Calculated properties

| Crystal | Symmetry | Case | Theory | Remark | Energy of substitution [eV] |
|---|---|---|---|---|---|
| LaY5N6 | C2/m, #12 | Sr dopant on an Y site (Sr_{Y}) (site 2 of 3), 1 in 20 | r²SCAN+SOC | - | 3.4 |
| orthorhombic PtSi | Pnma | In substituting for Pt, 1 in 16 | DFT-HSE06 | doubtful | 4.0 |
| Cu2Ga2S3Te | C2, #5 | Hg dopant on a Ga site (Hg_{Ga}), 1 in 8 | r²SCAN+rVV10 | doubtful: it includes the strain energy of another functional's geometry | 1.6 |
| Ca2Zn4InGa3 | P-4m2, #115 | Mg dopant on an In site (Mg_{In}), 1 in 4 | PET-MAD-S 1.6 (machine-learned potential) | - | 0.1 |
| InGaAl4As6 | Pm | Zn substituting for Al (site 2 of 4), 1 in 16 | DFT-r2SCAN | doubtful | 1.2 |
| B1 YN | - | Se dopant on a N site (Se_{N}), 1 in 27 | PET-OMat-S (machine-learned potential) | - | 1.3 |
| Y3ZrRh4 | P4/mmm, #123 | Hf dopant on an Y site (Hf_{Y}) (14-fold site), 1 in 12 | DFT-HSE06 | - | 0.1 |
| Ti2In3 | P4/m, #83 | vanadium dopant on a Ti site, 1 in 12 | DFT-HSE06 | - | -0.2 |
| V6GeSb | Pm-3, #200 | P dopant on a Sb site (P_{Sb}), 1 in 4 | PET-OMat-S (machine-learned potential) | - | -1.9 |
| ZrRh2Cu | P4/mmm, #123 | Zn dopant on a Cu site (Zn_{Cu}), 1 in 8 | r²SCAN+D3(BJ) | - | -0.9 |
| Ca2In3 | Fdd2, #43 | Mg dopant on an In site (Mg_{In}) (site 1 of 2), 1 in 18 | r²SCAN+SOC | doubtful: it includes the strain energy of another functional's geometry | 0.7 |
| CaSnN2 | I-42d, #122 | C dopant on a N site (C_{N}), 1 in 16 | DFT-HSE06 | - | 3.2 |
| CdZnSe2 | I-42d | S substituting for Se, 1 in 16 | MACE-MPA-0+D3(BJ) (machine-learned potential) | - | -0.2 |
| TiVPt6 | P4/mmm | Ni substituting for Pt (next to 8 Pt and 4 V), 1 in 24 | DFT-PBEsol | - | 0.3 |
| ordered Cd0.875Zn0.125S | Amm2, #38 | Ga dopant on a Cd site (Ga_{Cd}) (site 2 of 5), 1 in 14 | SevenNet-0 (machine-learned potential) | - | -0.3 |
| rhombohedral KNbO3 | R3m | Se substituting for O, 1 in 21 | DFT-PBEsol | - | 4.8 |
| inverse perovskite Ba3SiO | - | N dopant on an O site (N_{O}), 1 in 8 | r²SCAN+D3(BJ)-ATM | - | 4.4 |
| YPtAg2 | I4/mmm, #139 | Mg dopant on an Ag site (Mg_{Ag}), 1 in 18 | DFT-r2SCAN | - | -0.1 |
| Ag6GaSn | P4/mmm, #123 | Pb dopant on an Ag site (Pb_{Ag}) (next to 8 Ag and 4 Ga), 1 in 24 | r²SCAN+rVV10 | doubtful: it includes the strain energy of another functional's geometry | 0.8 |
| CoFe | Pm-3m, #221 | Be dopant on a Fe site (Be_{Fe}), 1 in 16 | SevenNet-l3i5 (machine-learned potential) | - | -1.2 |
| Mg3Y3Ir2Zn | P31m | Zr substituting for Y, 1 in 9 | BEEF-vdW | - | 0.5 |
| Mg2CdZnSe4 | I-42m | As substituting for Se, 1 in 16 | DFT-PBEsol | doubtful | 2.5 |
| Ti3MoRu2 | P4/mmm, #123 | Ag dopant on a Ru site (Ag_{Ru}), 1 in 8 | DFT-r2SCAN | - | 2.0 |
| RuCoCuAl | F-43m, #216 | Ag dopant on a Ru site (Ag_{Ru}), 1 in 8 | DFT-PBEsol | - | 0.1 |